{"formula": "half-Heusler SnNiTh", "xc": "r²SCAN+rVV10", "lattice thermal conductivity κa at 300 K from r2SCAN BTE calculations [W/(m K)]": 7.04, "r2SCAN lattice thermal conductivity κL in the b direction at 300 K from the phonon Boltzmann equation [W/(m K)]": 7.04, "lattice thermal conductivity along the c axis at 300 K (BTE, r2SCAN) [W/(m K)]": 7.04, "mean free path above which phonons carry half of the heat at 300 K (Boltzmann transport, r²SCAN) [nm]": 31.0, "lattice contribution to the thermal conductivity at 300 K (directional average, single isotope per element, r2SCAN + BTE) [W/(m K)]": 7.15, "Γ_4ph/Γ_total of heat-carrying phonons at 300 K (r2SCAN, BTE) [%]": 7.0}
{"formula": "ErBO3", "sg": "C2/c", "xc": "r²SCANh", "remark": "4f levels left out", "computed band gap [eV]": 7.17}
{"formula": "HfPdAu2", "sg": "Pmmn", "case": "(001) surface", "xc": "DFT-r2SCAN", "surface formation energy [J/m²]": 1.46}
{"formula": "ZrSc2N2", "sg": "Immm", "xc": "DFT-PBEsol", "room-temperature resistivity [μΩ cm]": 19.7}